Calculations on Si on Ga's site next to a vacancy of Ga in zinc-blende GaAs (F-43m) (charge -2) with r2SCAN meta-GGA (remark: such values missed their lab check, which had only other elements; one k-point can split like atoms by about 0.3 eV) yield an initial-state Ga 2p core-level binding-energy shift relative to the perfect crystal, averaged over 2 atoms 3.3 Å from the defect center of -0.45 eV, an initial-state Ga 2p core-level binding-energy shift relative to the perfect crystal, averaged over 2 atoms 3.4 Å from the defect center of -0.49 eV, an initial-state Ga 2p core-level shift ΔEB with respect to the perfect crystal for the atom at 4.4 Å from the defect centre of -0.60 eV, an initial-state Ga 2p core-level binding-energy shift relative to the perfect crystal, averaged over 4 atoms 5.2 Å from the defect center of -0.63 eV and an initial-state Ga 2p core-level shift ΔEB with respect to the perfect crystal for the atom at 5.9 Å from the defect centre of -0.60 eV. Calculations on the Si_Hf defect in a Mo(110)/monoclinic HfO2(010)/Mo(110) capacitor (O excess of 5.6 nm⁻²) (3.1 Å from the electrode's outer plane at interface 1, in the monoclinic HfO2, at a site bonded to 7 O, 9.4×10¹³ per cm²) with HSE06 hybrid DFT (remark: one site in one model; includes another atom's leaving its site) yield a Bader charge transfer from defect to electrode, in electrons gained by the electrode of -0.11 and a qB(Si), the net Bader charge of 3.27 e. Calculations on an Al atom (bonded to 4 O of the surface) of the adsorbed product of the step O-H* + (O)2AlCl* → (O)3Al* + HCl (earlier: AlCl3 monomer binds at O-H and loses Cl as HCl, then the grafted group loses Cl as HCl to another O-H) on a-SiO2 (4.1 OH/nm²) (coverage 0.69 per nm²) with HSE06 ΔSCF on r2SCAN+rVV10 geometries (remark: its lab check passed, but had no case like this; one small patch, and a learned potential made the glass; the surface is metastable, as it has a lower form; its calibration, in a metal, may not carry over; the product may have lower forms) yield an Al 2p3/2 core-electron binding energy (CEBE) from the adsorbate-free substrate's vacuum level on a scale anchored to one measured line of 81.19 eV. With r2SCAN meta-GGA, we obtain for a Zn atom (bonded to 4 O; 2.66 Å from the defect) at interstitial H (charge +1; as a hydroxyl; nearest metals Ga at 2.4 Å, Ga at 2.6 Å, Zn at 2.7 Å, Zn at 2.9 Å and In at 3.2 Å) in underdense amorphous InGaZnO4 of density 4.75 g/cm³ (remark: not checked against measurements; a learned potential made the glass; without the cell's charged background, about 0.2 eV higher per unit of positive charge; with the core hole its sign may differ) a ΔEB(Zn 1s, initial state) with respect to the pristine-film Zn average of 0.65 eV and a Zn 1s BE shift (initial state only, same atom, defective minus pristine) of 0.50 eV. With HSE06 (partly with r2SCAN force constants) + T-matrix and Boltzmann transport, we obtain for substitutional Al on the B site (Al(B)) in c-BN (neutral, 1e20 defects/cm³, 300 K, relaxation-time approximation) (remark: the same calculation in r2SCAN missed its lab check) an upper cutoff frequency for 50% of the cumulative phonon thermal conductivity of 6.6 THz and a MFP below which phonons contribute 50% of the lattice thermal conductivity of 480 nm. Calculations on interstitial Ru diffusion in 3C-SiC (path: the lowest for long-range travel, charge +2) with r2SCAN meta-GGA (remark: not checked against measurements) yield a migration energy of 3.15 eV. With r2SCAN meta-GGA, we obtain for V_N near the Al0.25Ga0.75N/GaN(0001) interface, with the Al0.25Ga0.75N pseudomorphic (1.0 Å into the Al0.25Ga0.75N from interface 1, the Ga face, (0001), of GaN against Al0.25Ga0.75N, at a site bonded to 4 Ga) (remark: one site in one model; the same calculation in HSE06 missed its lab check) an effective Hubbard correlation energy U of the defect at charge +2 of -0.03 eV, an effective Hubbard correlation energy U of the defect at charge +1 of 2.57 eV and an effective Hubbard correlation energy U of the defect at charge 0 of 0.15 eV. With r2SCAN on r2SCAN+rVV10 geometries, we obtain for a C atom (bonded to 3 H and N; one of 4 alike) of intact adsorbed SiMe2(NMe2)2 on pristine copper (111) substrate (coverage 1.14 per nm²) (remark: the hole is probably overscreened in this small cell) an atoms-in-molecules (AIM) charge on C with the core vacancy present and its charge counted of -0.81 e and an increase in the adsorbate's Bader electron population with the core hole (an overestimate of the charge transfer) of 0.43.